| Formula | Space group | Method | Remark | B0 [GPa] |
|---|---|---|---|---|
| monoclinic Pd2Rb4Se3S | Cm | HSE06 | - | 30 |
| tetragonal AgSrGe3 | I4mm | HISS | - | 64 |
| trigonal CuAgF6 | P312 | SevenNet-l3i5 (machine-learned potential) | - | 52 |
| tetragonal AgCuTi | I4mm | HSE12s | - | 107 |
| trigonal La4Sb2S3 | P-3m1 | PET-OMAD-S+D3(BJ) (machine-learned potential) | - | 52 |
| trigonal KSbS2 | P-3m1 | HISS | - | 45 |
| orthorhombic AlGaZnSc | Pmmm | HSE06 | - | 86 |
| MgRuIrSn | F-43m | PET-OMat-S (machine-learned potential) | - | 171 |
| monoclinic Zn2TeSe | Cm | r²SCAN | - | 24 |
| CaZn3W4O16 | P2 | GGA-PBEsol | - | 139 |
| monoclinic Mg2Si2AsP3 | C2 | r²SCAN | - | 76 |
| In3AlN2SbP | Cm | PET-OMAD-S (machine-learned potential) | - | 80 |
| tetragonal Cu2CoCaO4 | P4/mmm | r²SCAN | doubtful | 109 |
| Ruddlesden–Popper Ti2Sr3O7 | - | GGA-PBEsol | - | 152 |
| BaSrF4 | P4/mmm | GGA-PBEsol | - | 67 |
| tetragonal SnCaSe2 | P4/mmm | GGA-PBEsol | - | 54 |